Calculations on monoclinic Ag2CuGaF6 (space group C2/m, monoclinic) with MGGAC (remark: doubtful) yield a m_h* (harmonic average over directions) of 3.885 mₑ.
With AM05+U, we obtain for cubic PbZn3S4 (space group P-43m, cubic) a m_h* (harmonic average over directions) of 0.792 mₑ.